First-principles data

gas-phase reaction SnMe3(tBu) → SnMe3 + tBu
functional: ωB97M-V//PBE0-D3(BJ)
BDE at 298 K: 252.5 kJ/mol
ΔGr at 298 K and 1 bar: 193 kJ/mol
ΔGr at 500 K and 1 bar: 152 kJ/mol
ΔGr at 700 K and 1 bar: 111 kJ/mol

Si(100)-p(2×2) (clean, buckled dimers), C atom (bonded to 3 H and C) of intact adsorbed BuSH, coverage = 0.85/nm2
functional: HSE06 ΔSCF on r²SCAN+rVV10 geometries
remark: not checked against measurements
core-level C 1s binding-energy shift (relative to C bonded to 3 H and C in gaseous BuSH): -0.87 eV

amorphous In-Ga-Zn oxide (In:Ga:Zn = 5:1:6), Ga atom (bonded to 5 O; 3.08 Å from the defect) at interstitial H (charge -1; as H on metal; nearest metals Zn at 1.6 Å, In at 2.0 Å, Zn at 3.0 Å, Ga at 3.1 Å and Zn at 3.2 Å)
functional: DFT-r2SCAN
remark: not checked against measurements; a learned potential made the glass; usually not the lowest form at this charge; without the cell's charged background, about 0.2 eV higher per unit of positive charge; with the core hole its sign may differ
initial-state ΔBE(Ga 1s) vs. the Ga mean in the defect-free film: -0.31 eV
initial-state Ga 1s core-level binding energy shift relative to the same atom in the defect-free structure: -0.11 eV

tetragonal (P42/nmc) HfO₂:Sr with Sr at a cation-site fraction of 3.12% and compensating V_O at an O-site fraction of 1.56%, epitaxially strained to the (111) plane of the polar phase at -3% biaxial strain, in its own lowest-energy orientation, single Hf₃₁SrO₆₃ SQS
functional: DFT-PBEsol
remark: the same calculation in r2SCAN+rVV10 missed its lab check; the tetragonal cell is distorted, and is tetragonal only on average
tr(ε^S)/3 (static, relative): 23.2
static permittivity normal to the film at fixed strain, with its fourfold axis at about 55° to the film's normal: 19.7
lowest principal low-frequency permittivity at constant strain, electronic plus ionic: 18.4
intermediate principal static dielectric constant at constant strain: 21.5
greatest principal value of the static relative permittivity tensor at zero strain change: 29.8

dissociative attachment process e + TiFCl₃ → Cl + TiFCl₂⁻ in the gas phase
functional: ωB97M-V//ωB97X-D3(BJ)
remark: not checked against measurements; unsure, as CCSD(T) disagrees
reaction threshold energy from thermochemistry at 0 K: 1.83 eV

the reaction MoF6(g) + 3 chd(g) → Mo(s) + 3 C6H6(g) + 6 HF(g), chd: 1,3-cyclohexadiene
functional: ωB97M-V with measured sublimation enthalpies
remark: this method missed its lab check
change in enthalpy on reaction, ΔH, at 298 K: -1.32 eV

the aqueous cleavage of the Ge-Ge bond of Ge(OH)3-GeH3 (a cluster model of germanium) by HF, 3 further explicit waters, etchant at 1 mol/L, an alternative to the lowest path found, associative path
functional: ωB97M-V/C-PCM//B3LYP-D4
remark: this method missed its lab check; ωB97M-V's barriers for Ge and SiGe are far above those from measured etch rates
Gibbs free energy of activation ΔG‡ at 25 °C for the greatest climb from the reactants or any previously reached minimum: 164.5 kJ/mol

Sc-doped wurtzite ZnO with Sc on 4.17% of cation sites and charge-compensating vacancies on 2.08% of cation sites, fully relaxed, one Zn₄₅Sc₂O₄₈ SQS, lowest unconstrained polarization switching pathway found for 48 f.u.
functional: r²SCAN+rVV10
remark: not checked against measurements
ΔEsw (switching barrier): 53.7 meV per formula unit

uncovered Al(100) substrate, recoil ejection of Al from the surface, kick 50° from the outward normal at a random open azimuth to the Al atom, which has 8 Al-Al bonds to the surface and is outermost, 1.27 nm² cell at 0 K, one trajectory after a recoil of 7.923 eV
functional: r²SCAN molecular dynamics
magnetization integrated over the atomic spheres of the Al at 10.91 fs: 0.00 μ_B
magnetization integrated over the atomic spheres of the Al at 21.13 fs: 0.00 μ_B
magnetization integrated over the atomic spheres of the Al at 31.61 fs: 0.00 μ_B
magnetization integrated over the atomic spheres of the Al at 42.28 fs: 0.00 μ_B
magnetization integrated over the atomic spheres of the Al at 54.71 fs: 0.00 μ_B
magnetization integrated over the atomic spheres of the Al at 66.2 fs: 0.00 μ_B

cleavage of the GeH(OH)–OH bond in gas-phase GeH(OH)₂
functional: ωB97M-V//ωB97X-D3(BJ)
remark: not checked against measurements
energy required to break the bond at T = 0 K: 2.67 eV

GaN, complex formed by a substitutional F impurity at the N site and a Ga vacancy, charge +2, spin 3/2, about Cs symmetry, nucleus: N with 3 Ga at 1.93 to 1.94 Å, with the most spin, mean of 3 alike
functional: PBEsol on HSE06 geometries
remark: a state with opposed spins is lower; the ground state is unsure
¹⁴N isotropic hyperfine coupling constant: 7.70 MHz
¹⁴N dipolar HFCC A_dip (A∥ = A_iso + 2A_dip): 10.1 MHz
¹⁴N nuclear quadrupole coupling constant: 2.84 MHz
spin-up minus spin-down electron count in the atom's Voronoi cell: 0.698 electrons

AlHF₂* → AlF₂* + H* on Al/Ni-terminated NiAl(110)
functional: RPBE//rev-vdW-DF2
ETS − EIS, with the adsorbed reactant as initial state: 0.05 eV
apparent activation energy relative to the gas-phase reactant: -1.26 eV

Cu on Nb's site in amorphous Ni60Nb40, mean over sites
functional: PBEsol on r²SCAN geometries
remark: not checked against measurements; a learned potential made the glass; only 2 sites gave a value
E_sub with μ_Cu and μ_Nb set to the bulk elements: 0.68 eV

amorphous InGaZnO₄, O atom (bonded to 2 In and 2 Ga; 3.15 Å from the defect) at an O vacancy holding two H (charge 0; as two H on metals; the missing O was bonded to 2 In, 1 Ga and 1 Zn; nearest metals Ga at 2.1 Å, In at 2.2 Å, Zn at 2.3 Å, In at 2.5 Å and Zn at 3.2 Å)
functional: HSE06 on r²SCAN geometries
remark: such values missed their lab check; a learned potential made the glass
NQCC C_Q for ¹⁷O: 3.89 MHz

the aqueous cleavage of the Si-Si bond of SiH2(SiH3)-SiH3 (a cluster model of silicon) by water, 3 further explicit waters, in pure water, direct path with no adduct
functional: ωB97M-V/C-PCM//B3LYP-D4
remark: this method missed its lab check; the change with temperature is unreliable
log10 of the Eyring rate constant per bond (s⁻¹) in pure water at 80 °C: -9.4
log10 of the Eyring rate constant per bond (s⁻¹) in pure water at 160 °C: -6.7

beta-Si3N4 (P63/m), Al on Si's site, net spin 1 μB at charge 0 and 0 μB at charge -1
functional: DFT-r2SCAN
remark: this method missed its lab check
acceptor ionization energy (0/-1): 0.18 eV
(0/-1) charge transition level below the CBM: 4.81 eV